1. CBr3F3Ge (space group C2/m), at 1 GPa: r2SCAN+rVV10 directional harmonic mean hole mass ⟨1/mh*⟩⁻¹ 1.679 m₀
2. tetragonal SrGdF5 (space group P4/mmm): PBEsol directional harmonic mean hole mass ⟨1/mh*⟩⁻¹ 2.141 m₀, highest spin magnetic moment among all atomic sites 6.792 μ_B
3. monoclinic Ba2CuAg3O4 (space group C2/m), (001)-plane biaxial strain: +2.4%: PBEsol directional harmonic mean hole mass ⟨1/mh*⟩⁻¹ 0.696 m₀, strain energy per atom 5.745 meV per atom, average in-plane stress (σxx + σyy)/2 (tensile > 0) 2.326 GPa
4. orthorhombic ordered Al2Se2Te0.5S0.5 (space group Pmm2), (100)-plane biaxial strain: +1.5%: r²SCAN directional harmonic mean hole mass ⟨1/mh*⟩⁻¹ 1.613 m₀, strain energy per atom 2.506 meV per atom, average in-plane stress (σxx + σyy)/2 (tensile > 0) 0.975 GPa